First-principles data

Mg3ZnSi2O8 [Cm], ε = +3% along [001], all other strain components zero | HSE | average distance from each atom to its closest neighbor 1.862 Å | minimum distance from Si to its nearest neighbors 1.726 Å | largest Si–ligand distance in the first coordination shell 1.877 Å
Pb2SnSe3 [P2_1/m], in the unit cell of Pb2SnS3 | GGA-PBEsol | average distance from each atom to its closest neighbor 2.900 Å | mean distance d_avg of the 6 nearest atoms from the Se site 2.926 Å
SrAg4In [F-43m], in the unit cell of SrPt4In | r²SCAN | average distance from each atom to its closest neighbor 2.866 Å | mean distance d_avg of the 6 nearest atoms from the Ag site 2.717 Å
MgBeCd4Se2Te4 [C2], ε = +2% along [010], all other strain components zero | r²SCAN | average distance from each atom to its closest neighbor 2.615 Å | minimum distance from Cd to its nearest neighbors 2.699 Å | largest Cd–ligand distance in the first coordination shell 2.841 Å